Computed values

With DFT-r2SCAN, we obtain for the (10-10) surface plane of Cs<sub>2</sub>C<sub>2</sub> (space group #189) a surface energy per unit area of 0.23 J/m^2.
With DFT-r2SCAN, we obtain for the (02-21) surface plane of LiSbF<sub>6</sub> (space group #148) a surface energy per unit area of 0.26 J/m^2.
Calculations on the (011) surface plane of TeS<sub>2</sub> (space group #13) with r²SCAN+D4 yield a surface energy per unit area of 0.20 J/m^2.
With DFT-PBEsol, we obtain for the (001) surface plane of GaNi<sub>6</sub>Mg (space group #123) a surface energy per unit area of 1.99 J/m^2.
Calculations on the (210) surface of VPdSi (space group Pnma) with DFT-r2SCAN yield a surface energy per unit area of 1.77 J/m^2.
Calculations on the (101) surface of NbV4CrAu2 (space group P-4m2) with DFT-r2SCAN yield a surface energy per unit area of 2.34 J/m^2.
Calculations on the (010) surface plane of Li<sub>4</sub>AsN<sub>3</sub> (space group #73) with DFT-r2SCAN (remark: may be polar) yield a surface energy per unit area of 1.74 J/m^2.
Calculations on the (110) surface of Rb2HgSn (space group Cmcm) with DFT-r2SCAN yield a surface energy per unit area of 0.24 J/m^2.